CaZnOS in P63mc, K on Ca's site by the study of a defect (r2SCAN, along one configuration coordinate) → width of the defect's emission band at half its height, at 300 K 0.47 eV, defect's Huang-Rhys factor 18.7
Y4GeSe3 in I4/mmm by r2SCAN → bulk modulus 79 GPa
LiSbF6 in R-3 by r2SCAN → volume 12.8 Å³/atom
AgY4S2 in Cmcm by r2SCAN → formation energy -1.41 eV/atom
Al2Cr5C3 in R-3m by r2SCAN → density 5.36 g/cm³, energy above competing phases 18 meV/atom, cohesive energy 4.83 eV/atom, states at Fermi level 0.49 per eV per atom
Al16Ag15LiSe8S24 in P1 by r2SCANh → theoretical band gap with spin-orbit coupling 3.01 eV, density 4.10 g/cm³, energy above competing phases 4 meV/atom
skippenite (Bi2TeSe2) in R-3m, (0001) surface plane by r2SCAN+rVV10 → ionization energy 5.85 eV
(100) Au7La3Ge4 surface in C2/m by r2SCAN → adsorption energy of whole NH3 in r2SCAN -0.94 eV